According to HSE06 on r2SCAN geometries, AlP (F-43m) with Sn replacing 3.12% of the Al atoms (7.6×10²⁰ cm⁻³) (neutral dopants on a regular lattice, r2SCAN cell of the dopant-free crystal, SOC off) (remark: this method missed its lab check) has an optical effective mass of the undoped host in the rigid-band approximation at the same electron concentration of 0.408 m₀ and an unscreened free-carrier plasma energy from rigid filling of the undoped host's conduction bands to the same electron concentration of 1.60 eV.